Calculated properties

Within r²SCAN+rVV10, NbY2S5 (Pnma, no. 62) is found to have a magnetic moment of 0.1 μB per atom.
Within r2SCAN, Ru27TaSi26 (Pm-3m, no. 221) is found to have a magnetic moment of 0.0 μB per atom.
Zn3Hg2Te5 (C2, no. 5) was studied in r²SCAN+rVV10, where its magnetic moment equals 0.0 μB per atom.
MoFeSi2N4F2 (Cm, no. 8) was studied in r²SCAN+rVV10 (remark: the magnetic order is undecided), where its magnetic moment equals 0.0 μB per atom.
CaHg3As6O18Br2 (P-1) was studied in r²SCAN+rVV10, where its magnetic moment equals 0.0 μB per atom.
Ir2ScTh (Fm-3m, no. 225) was studied in r2SCAN, where its magnetic moment equals 0.0 μB per atom.
Within r²SCAN+U, CrScF5 (C2/m, no. 12) is found to have a magnetic moment of 0.0 μB per atom.
Within r2SCAN, Hf2Ta4VW6 (Cm) (remark: the magnetic order is undecided) is found to have a magnetic moment of 0.0 μB per atom.
Within r2SCAN, WZn3O6 (P1, no. 1) is found to have a magnetic moment of 0.0 μB per atom.
Ir3Fe2 (R-3m, no. 166) was studied in r2SCAN, where its magnetic moment equals 0.0 μB per atom.
Mg6As (P-1, no. 2) was studied in r2SCAN, where its magnetic moment equals 0.0 μB per atom.
Within r2SCAN, Sc4Be10Sr5O21 (Imm2, no. 44) is found to have a magnetic moment of 0.0 μB per atom.
Within r2SCAN, CoV2Hf (P4mm, no. 99) (remark: the magnetic order is undecided) is found to have a magnetic moment of 0.1 μB per atom.
CdCu3SbS5 (Pm, no. 6) was studied in r²SCAN+rVV10, where its magnetic moment equals 0.0 μB per atom.
RuCr2S5 (Cc, no. 9) was studied in r²SCAN+rVV10 (remark: the magnetic order is undecided), where its magnetic moment equals 0.8 μB per atom.
Within r2SCAN, Ag2GeO3 (Aem2, no. 39) is found to have a magnetic moment of 0.0 μB per atom.